First-principles data

DFT (PBEsol) run on TaNb2Al9 (Immm, No. 71), (0 0 1)-oriented surface, 17.2 Å film finished: density of states within about 0.2 eV of the Fermi level = 0.345 states/eV per atom
rSCAN run on In2GaN3 (P3m1, No. 156) (remark: doubtful) finished: calculated widest gap near the Fermi level = 0.233 eV